First-principles data

V₂O₅ (vanadia) (No. 12), (001) slab by DFT-r2SCAN => γ_surf 0.1 J/m2
NaCrF₆ (No. 2) by r²SCAN+U+rVV10 => ΔEf -2.5 eV/atom
CdIn₂GeN₄ (No. 82) by r²SCAN+rVV10 => D_calc 6.88 g/cm^3, decomposition energy ΔEd (compound minus competing phases) 43 meV per atom, E_coh 3.85 eV/atom
La₂Ti₃O₉ (No. 140) by the study of doping limits (r²SCAN, against HSE06's band edges) => E_pin(p-type) − E_VBM 2.14 eV, n-type doping limit below the CBM -0.29 eV
Y₂W₃O₁₂ (yttrium tungstate) (No. 198) by DFT-r2SCAN => ΔEf -2.8 eV/atom [measured: Y2W3O12 (Pbcn): formation enthalpy -4740 kJ/mol, or -2.89 eV/atom]
La₂Zn₂SbAsO₂ (No. 10) by HSEsol => cell volume per atom 20 Å3/atom
Ni20Ga3B6 (Fm-3m) by DFT-r2SCAN => cell volume per atom 10 Å3/atom
ZnNi₄O₈ (No. 166), (01-12) slab by DFT-r2SCAN => γ_surf 1.1 J/m2
LiBiS2 (I41/amd) by DFT-HSE06 => computed energy gap 1.1 eV
zinc-blende indium mononitride, (110) slab by DFT-r2SCAN => VBM depth below vacuum 5.3 eV
PbCeSi₂O₈ (No. 119) by DFT-r2SCAN => computed energy gap 1.2 eV
RbSnGeSiP₃ (No. 12) by r²SCAN+rVV10 => elastic shear modulus 15 GPa, E-modulus 37 GPa
Ru₂RhGe₃ (No. 19) by DFT-r2SCAN => magnetic moment per atom 0.2 μB per atom
RbHf₃ZrN₅ (No. 160) by DFT-r2SCAN => D_calc 9.71 g/cm^3, decomposition energy ΔEd (compound minus competing phases) 61 meV per atom, E_coh 6.61 eV/atom, DOS at EF 0.17 per eV per atom
ZnGaPS (No. 160) by r²SCAN+rVV10 => bulk modulus K 85 GPa
MgHgTe₂ (No. 122), start: HSE06 by G₀W₀@HSE06 (with r²SCAN's spin-orbit coupling added) => min. Eg^dir (G0W0+SOC, HSE06 start) 1.82 eV, minimum direct gap minus fundamental gap (G0W0 on HSE06, with spin-orbit coupling) 0.00 eV